Compound	System	Functional	Remark	Result
SiO<sub>2</sub>/GaN (polar faces)	N vacancy (charge +1; 5.9 Å into the GaN from the interface at the N face (000-1) of GaN; nearest its centre are Ga at 1.9 Å, Ga at 2.0 Å and Ga at 2.0 Å) in a stack	PBEsol on HSE06 geometries	atoms' shifts narrowly missed their lab check; one small model of the interface	initial-state Ga 2p binding-energy shift caused by the defect (one atom 1.9 Å from the defect's centre) 0.93 eV; initial-state Ga 2p binding-energy shift caused by the defect (mean over 2 atoms 2.0 Å from the defect's centre, the lower in value of 2 sorts there) 0.94 eV; initial-state Ga 2p binding-energy shift caused by the defect (one atom 2.0 Å from the defect's centre, the higher in value of 2 sorts there) 0.99 eV; initial-state N 1s binding-energy shift caused by the defect (mean over 3 atoms 3.1 Å from the defect's centre, the 3rd highest in value of 3 sorts there) 0.46 eV; initial-state N 1s binding-energy shift caused by the defect (one atom 3.1 Å from the defect's centre, the 2nd highest in value of 3 sorts there) 0.50 eV; initial-state N 1s binding-energy shift caused by the defect (one atom 3.1 Å from the defect's centre, the highest in value of 3 sorts there) 0.56 eV
Al<sub>0.25</sub>Ga<sub>0.75</sub>N grown pseudomorphically on GaN(0001)	interstitial H (charge -1; 5.5 Å into the GaN from the interface at the Ga face (0001) of GaN; nearest its centre are H at 0.0 Å, Ga at 1.8 Å and Ga at 1.8 Å) in a stack	PBEsol on HSE06 geometries	atoms' shifts narrowly missed their lab check; one small model of the interface; the alloy is an ordered stand-in	initial-state Ga 2p binding-energy shift caused by the defect (mean over 3 atoms 1.8 Å from the defect's centre) -0.65 eV; initial-state N 1s binding-energy shift caused by the defect (mean over 3 atoms 2.3 Å from the defect's centre) -0.49 eV; initial-state N 1s binding-energy shift caused by the defect (mean over 3 atoms 2.4 Å from the defect's centre) -0.72 eV; initial-state Ga 2p binding-energy shift caused by the defect (mean over 3 atoms 2.6 Å from the defect's centre) -0.31 eV; initial-state Ga 2p binding-energy shift caused by the defect (mean over 4 atoms 3.8 Å from the defect's centre) -0.41 eV
amorphous SiO<sub>2</sub> on an amorphous InGaZnO<sub>4</sub> substrate	interstitial H (charge +1; 6.0 Å into the amorphous InGaZnO4 from the interface; nearest its centre are H at 0.0 Å, O at 1.0 Å and O at 1.9 Å) in a stack	PBEsol on HSE06 geometries	atoms' shifts narrowly missed their lab check; one small model of the interface	initial-state Ga 2p binding-energy shift caused by the defect (one atom 2.8 Å from the defect's centre) 0.32 eV; initial-state O 1s binding-energy shift caused by the defect (one atom 2.8 Å from the defect's centre, the lower in value of 2 sorts there) 0.15 eV; initial-state O 1s binding-energy shift caused by the defect (one atom 2.8 Å from the defect's centre, the higher in value of 2 sorts there) 0.46 eV; initial-state Ga 2p binding-energy shift caused by the defect (one atom 2.9 Å from the defect's centre) 0.28 eV; initial-state In 3d binding-energy shift caused by the defect (one atom 3.0 Å from the defect's centre) 0.46 eV; initial-state O 1s binding-energy shift caused by the defect (one atom 3.0 Å from the defect's centre) 0.16 eV
Al<sub>2</sub>O<sub>3</sub>/As-terminated In<sub>0.5</sub>Ga<sub>0.5</sub>As(001)	O on As's site with added H (charge +2; 3.0 Å into the In0.5Ga0.5As from the interface; nearest its centre are H at 0.5 Å, O at 0.5 Å and Ga at 2.1 Å) in a stack	PBEsol on HSE06 geometries	atoms' shifts narrowly missed their lab check; one small model of the interface; the alloy is an ordered stand-in	initial-state Ga 2p binding-energy shift caused by the defect (one atom 2.1 Å from the defect's centre) 0.28 eV; initial-state In 3d binding-energy shift caused by the defect (one atom 2.6 Å from the defect's centre) 0.56 eV; initial-state As 3d binding-energy shift caused by the defect (one atom 3.2 Å from the defect's centre) 0.48 eV; initial-state As 3d binding-energy shift caused by the defect (one atom 3.3 Å from the defect's centre) 0.33 eV; initial-state Ga 2p binding-energy shift caused by the defect (one atom 3.3 Å from the defect's centre) 0.80 eV; initial-state As 3d binding-energy shift caused by the defect (one atom 3.8 Å from the defect's centre) 0.36 eV